First-principles data

Pd<sub>6</sub>Pt<sub>5</sub>In (No. 65)
functional: r²SCAN
density of states at the Fermi energy including spin-orbit interaction: 1.24 per eV per atom

Sr<sub>2</sub>Pd<sub>3</sub>PtAl<sub>4</sub> (No. 115)
functional: r²SCAN
density of states at the Fermi energy including spin-orbit interaction: 0.50 per eV per atom

W<sub>2</sub>Co<sub>3</sub>Pt<sub>4</sub> (No. 12)
functional: r²SCAN
density of states at the Fermi energy including spin-orbit interaction: 0.56 per eV per atom
cohesive energy including spin-orbit coupling: 5.65 eV atom⁻¹

Zr<sub>5</sub>TaRu<sub>6</sub> (No. 71)
functional: r²SCAN
density of states at the Fermi energy including spin-orbit interaction: 0.40 per eV per atom
cohesive energy including spin-orbit coupling: 6.67 eV atom⁻¹

TiNbAu<sub>4</sub> (No. 123)
functional: r²SCAN
density of states at the Fermi energy including spin-orbit interaction: 0.68 per eV per atom

AcMn<sub>2</sub>O<sub>6</sub> (No. 162)
functional: r2SCAN+U
density of states at the Fermi energy including spin-orbit interaction: 0.46 per eV per atom

Pd<sub>8</sub>AuAl<sub>2</sub> (No. 12)
functional: r²SCAN
density of states at the Fermi energy including spin-orbit interaction: 0.42 per eV per atom

Sc5Ru4Sn (P4/mmm)
functional: r²SCAN
density of states at the Fermi energy including spin-orbit interaction: 0.45 per eV per atom

TiTa<sub>2</sub>Nb<sub>2</sub>B<sub>6</sub> (No. 65)
functional: r²SCAN
density of states at the Fermi energy including spin-orbit interaction: 0.20 per eV per atom
cohesive energy including spin-orbit coupling: 7.24 eV atom⁻¹

TaNbMn4 (F-43m)
functional: r²SCAN
density of states at the Fermi energy including spin-orbit interaction: 0.90 per eV per atom
cohesive energy including spin-orbit coupling: 4.49 eV atom⁻¹

NiCoSb<sub>2</sub>S<sub>2</sub> (No. 4)
functional: r²SCAN
density of states at the Fermi energy including spin-orbit interaction: 0.18 per eV per atom

CaTa4Se8 (R-3m)
functional: r²SCAN
density of states at the Fermi energy including spin-orbit interaction: 0.51 per eV per atom

Ca4Pd2AgAu (R-3m)
functional: r²SCAN
density of states at the Fermi energy including spin-orbit interaction: 0.48 per eV per atom

Ni<sub>4</sub>Pt<sub>5</sub>Ag (No. 123)
functional: r²SCAN
density of states at the Fermi energy including spin-orbit interaction: 0.87 per eV per atom

HfPt<sub>9</sub>Sn<sub>2</sub> (No. 123)
functional: r²SCAN
density of states at the Fermi energy including spin-orbit interaction: 0.29 per eV per atom

Mn7PtN2 (P4/mmm)
functional: r²SCAN
density of states at the Fermi energy including spin-orbit interaction: 0.50 per eV per atom
cohesive energy including spin-orbit coupling: 4.21 eV atom⁻¹